GGA-PBEsol gives ZnSO$_4$ [F-43m] (remark: doubtful) an orientationally averaged effective hole mass (harmonic average) of 6.047 m_0. GGA-PBE predicts that Sn2Te2SeS [Pm] has a density of states N(E) averaged over approximately E$_F$ ± 0.2 eV of 0.364 states/eV per atom. HSE06 gives a free-standing 2D crystal of TiHf$_2$S$_6$ (strained +1% along both in-plane axes) an E$_{vac}$ − E$_{CBM}$ of 5.23 eV. PET-OMAD-S (machine-learned potential) predicts that SnGe [I-4m2] (-0.5% biaxial strain in the (110) plane) has a mean atomic volume of 22.4 Å³/atom.